{"formula": "TiNi2Pd", "sg": "P4/mmm", "xc": "r2SCAN", "single-crystal elastic constant C13 [GPa]": 162.6, "single-crystal elastic constant C33 [GPa]": 293.1, "single-crystal elastic constant C44 [GPa]": 131.4, "Poisson's ratio (Voigt–Reuss–Hill average)": 0.292, "polycrystalline longitudinal elastic wave velocity v_l [km s⁻¹]": 6.148, "transverse acoustic velocity v_T in polycrystalline form [km s⁻¹]": 3.330}
{"formula": "La4Ge2SSe", "sg": "Cmmm", "xc": "PET-OMAD-S (machine-learned potential)", "Hill shear modulus [GPa]": 15.45, "E_Hill [GPa]": 42.91, "Poisson's ratio (Voigt–Reuss–Hill average)": 0.389, "polycrystalline longitudinal elastic wave velocity v_l [km s⁻¹]": 3.752, "transverse acoustic velocity v_T in polycrystalline form [km s⁻¹]": 1.601, "Θ_D (elastic) [K]": 177.5}